Computed values

Mn3Rh2Pt [P-3m1], (10-10) surface, 3.7 Å film; r2SCAN; surface energy 2.2 J/m²
tetragonal SrPdAgGe2 [I-4m2], Sb_Ge center, 1 in 10; TM (remark: doubtful: it includes the strain energy of another functional's geometry); substitution energy -0.2 eV